Calculated properties

| crystal | system | functional | remark | tensile surface stress along the 5.16 Å in-plane lattice vector (compression negative) [N/m] | tension-positive surface stress at right angles to the cell's 5.16 Å side [N/m] |
|---|---|---|---|---|---|
| slab model of the tetragonal HfO₂ (100) surface (P42/nmc, free-standing, 8 cation layers) | indexing cell: 3.6 × 3.6 × 5.2 Å, surface substitution: O → 2 F, count on each face: 1 per 37 Å² cell | r²SCAN+rVV10 | not checked against measurements; it may have no barrier to the lower form; only metastable | -0.40 | 2.20 |